DFT results

[PBE] NdScSi (I4/mmm): formation energy = -0.62 eV per atom
[PBE] tantalum diboride (P63/mmc): formation energy = -0.67 eV per atom; vs observed: TaB2 (hexagonal, P6/mmm): formation enthalpy = -52 kcal/mol
[r²SCAN] CsRbF2 (R-3m): formation energy = -2.86 eV per atom
[r²SCAN+U] LaBiMoO6 (Pcca): formation energy = -2.42 eV per atom
[r²SCAN+rVV10] CsAgC4Cl2 (Pm): formation energy = -0.71 eV per atom
[PBE] ScNiC2 (P4/nmm): formation energy = -0.29 eV per atom
[PBE] Cs4PbMnSe4 (I222): formation energy = -0.92 eV per atom
[r²SCAN+D4] (Se3S3)(Cl2)3 (P1): formation energy = -0.05 eV per atom
[r²SCAN] DyMgPd2 (Fm-3m): formation energy = -0.82 eV per atom
[r²SCAN+rVV10] Rb2MnCl6 (Fm-3m): formation energy = -1.82 eV per atom
[r²SCAN] RbAu3Tl (Cmcm): formation energy = -0.10 eV per atom
[r²SCAN] Rb2KGdCl6 (Fm-3m): formation energy = -2.39 eV per atom
[r²SCAN] ScMgGa (P-62m): formation energy = -0.47 eV per atom
[r²SCAN+rVV10] NH4MnCl3 (P-43m): formation energy = -1.03 eV per atom
[r²SCAN+rVV10] Ag3NbSe4 (I-42m): formation energy = -0.37 eV per atom
[r²SCAN] Nb3AuH3 (Pm-3n): formation energy = -0.23 eV per atom
[PBE] scandium sulfate (R32): formation energy = -2.02 eV per atom; vs observed: Sc2(SO4)3 (R-3): formation enthalpy = -881 kcal/mol (298 K, solution calorimetry)
[PBE] Li2NiN (P6/mmm): formation energy = -0.35 eV per atom
[r²SCAN] Na2MnN (P4/nmm): formation energy = -0.27 eV per atom
[r²SCAN+U] strontium hexafluorotitanate (Fm-3m): formation energy = -3.89 eV per atom
[r²SCAN] Cu3CoGe4O12 (Im-3): formation energy = -1.31 eV per atom
[r²SCAN+D4] mercuric oxide (P4122): formation energy = -0.35 eV per atom; vs observed: HgO (montroydite (red, orthorhombic), Pnma): formation enthalpy = -90.83 kJ/mol (298.15 K)
[r²SCAN] NaTmPt4 (F-43m): formation energy = -0.90 eV per atom
[PBEsol] Rb2ZnCrF6 (P4/mmm): formation energy = -2.48 eV per atom